DFT results

ωB97M-V/SMD//B3LYP-D4 run on Ge cluster model GeH(GeH₃)₂-GeH₃ undergoing Ge-Ge oxidation by peroxyacetic acid in water, oxidation in a single elementary step, 1 molar etchant, 3 more waters included explicitly (remark: this method missed its lab check; probably too high, as this functional overestimates saddles with a long O-O bond) finished: electronic energy of the transition state relative to the separated reactants (2 Ge-O bonds form, Ge-Ge breaks, O-O breaks and H transfer) = 95.7 kJ/mol